* Al2In2BAs5 (space group R3m), Pb-for-In substitution (site 2 of 2), on 1 of 8 sublattice sites: HSE (remark: doubtful: it includes the strain energy of another functional's geometry) energy of substitution 1.6 eV
* ordered Mg0.375Zn0.625S0.625Se0.375 (space group Pm), Li-for-Zn substitution (site 4 of 5), on 1 of 10 sublattice sites: r²SCAN energy of substitution 0.5 eV
* orthorhombic MgSiN2, Ca-for-Mg substitution, on 1 of 8 sublattice sites: SCAN (remark: doubtful: it includes the strain energy of another functional's geometry) energy of substitution 0.4 eV
* Al7Ba2Ge (space group P-4m2), Sn-for-Al substitution (site 3 of 5), on 1 of 28 sublattice sites: PET-MAD-S 1.6 (machine-learned potential) energy of substitution -0.2 eV
* ZrPbO3 (space group Pbam), Hf-for-Zr substitution, on 1 of 8 sublattice sites: SevenNet-0 (machine-learned potential) energy of substitution -0.7 eV
* Sc7Y (space group Fm-3m), La-for-Y substitution, on 1 of 4 sublattice sites: TM (remark: doubtful: it includes the strain energy of another functional's geometry) energy of substitution 0.1 eV
* ordered MgSe0.5Te0.5 (space group Cm), Ga-for-Mg substitution (site 4 of 4), on 1 of 16 sublattice sites: PET-OMat-S (machine-learned potential) energy of substitution 2.1 eV
* Sr2SnO4 (space group P42/ncm), P substituting for O (site 1 of 3), 1 in 16: SOGGA11 (remark: doubtful) energy of substitution 5.5 eV
* Zn2IrTi (space group F-43m), Nb-for-Ti substitution, on 1 of 8 sublattice sites: GGA-PBEsol energy of substitution 0.6 eV
* MnIr3Al2 (space group P4/mmm), Pb substituting for Al, 1 in 8: r²SCAN energy of substitution 4.6 eV
* ordered In0.4Al0.6P (space group C2), Ge-for-In substitution, on 1 of 6 sublattice sites: GGA-PBEsol energy of substitution 1.3 eV
* Mo2S3Se (space group R3m), I substituting for Se (site 1 of 2), 1 in 6: SevenNet-l3i5 (machine-learned potential) (remark: doubtful: it includes the strain energy of another functional's geometry) energy of substitution 1.2 eV
* ordered In0.5Al1.5BAs3 (space group P1), Ga-for-B substitution (site 1 of 2), on 1 of 8 sublattice sites: r²SCAN energy of substitution -2.4 eV
* AlPdBaSi2 (space group I-4m2), K-for-Ba substitution, on 1 of 5 sublattice sites: r²SCAN energy of substitution 1.6 eV
* Ti3IrRh2 (space group P4/mmm), Mn substituting for Ti (next to 4 Ir, 4 Rh and 4 Ti), 1 in 12: GGA-PBEsol energy of substitution 1.1 eV
* ZnPd4Sr2P3 (space group C222), Au-for-Pd substitution (site 1 of 3), on 1 of 12 sublattice sites: HSE energy of substitution 0.9 eV
* Ga4V2Zr (space group I4/mmm), Hf-for-Zr substitution, on 1 of 4 sublattice sites: HSE energy of substitution 0.4 eV
* WZn2O4 (space group C2/c), Ag-for-Zn substitution, on 1 of 8 sublattice sites: GGA-PBEsol energy of substitution 1.0 eV
* Ta4N5 (space group I4/m), Fe-for-Ta substitution, on 1 of 16 sublattice sites: GGA-PBEsol energy of substitution 2.9 eV
* PbSnO3 (space group R-3), Bi substituting for Sn, 1 in 8: GGA-PBEsol energy of substitution 2.8 eV
* Pb6S5Te (space group P2/m), Bi-for-Te substitution, on 1 of 4 sublattice sites: SevenNet-0 (machine-learned potential) energy of substitution 1.2 eV
* ordered Cd0.6Hg0.4S0.2Te0.8 (space group P1), Al-for-Cd substitution (next to 4 Te), on 1 of 9 sublattice sites: GGA-PBEsol (remark: doubtful) energy of substitution 0.4 eV
* InKO2 (space group R-3m), Si-for-In substitution, on 1 of 7 sublattice sites: r2SCAN+D3(BJ) energy of substitution 0.0 eV
* TaSi2 (space group P3_112), Al-for-Ta substitution, on 1 of 9 sublattice sites: HSE (remark: doubtful: it includes the strain energy of another functional's geometry) energy of substitution 3.4 eV
* In2Rh3Mg (space group P-3m1), Pb-for-In substitution, on 1 of 12 sublattice sites: PET-OMat-S (machine-learned potential) energy of substitution 0.9 eV
* PdPtFe5Mn (space group Amm2), Ni-for-Pt substitution, on 1 of 4 sublattice sites: r²SCAN energy of substitution 0.6 eV
* LiNbO3-type SnZnO3, Ir-for-Sn substitution, on 1 of 8 sublattice sites: GGA-PBEsol energy of substitution 3.8 eV
* Co2RhNb (space group P4/mmm), Cu-for-Rh substitution, on 1 of 8 sublattice sites: DFT-LDA (remark: doubtful: it includes the strain energy of another functional's geometry) energy of substitution 0.8 eV
* HfNi2Si2 (space group I4/mmm), Ag substituting for Ni, 1 in 10: PET-OMat-S (machine-learned potential) energy of substitution 2.1 eV
* CdI2-type SiS2, Ir-for-Si substitution, on 1 of 9 sublattice sites: DFT-LDA (remark: doubtful: it includes the strain energy of another functional's geometry) energy of substitution 0.4 eV
* PdTiSi (space group Pnma), Ge-for-Si substitution, on 1 of 8 sublattice sites: HSE (remark: doubtful: it includes the strain energy of another functional's geometry) energy of substitution 0.4 eV
* kusachiite (CuBi2O4), Pt-for-Bi substitution, on 1 of 8 sublattice sites: WC (remark: not the ground state; doubtful: it includes the strain energy of another functional's geometry) energy of substitution 2.8 eV